DFT results

LaPt2Zn4 [P42/mnm, tetragonal], neutral Zn vacancy defect, 28-atom supercell by DFT (r2SCAN) -> mean outward shift of the defect site's first shell of neighbours -0.037 Å, largest shift of a host atom 0.240 Å
Si4C [Imm2, orthorhombic], neutral Si vacancy defect (site 5 of 5), 30-atom supercell by DFT (r2SCAN) -> mean outward shift of the defect site's first shell of neighbours -0.179 Å, largest shift of a host atom 0.453 Å
Ti2V8GeSi5 [P1, triclinic], neutral Ti vacancy defect, 32-atom supercell by DFT (r2SCAN) -> mean outward shift of the defect site's first shell of neighbours -0.118 Å, largest shift of a host atom 0.379 Å
NbW3S3Se5 [Pm, monoclinic], neutral S vacancy defect (site 2 of 3), 24-atom supercell by r²SCAN+rVV10 -> mean outward shift of the defect site's first shell of neighbours -0.032 Å, largest shift of a host atom 0.090 Å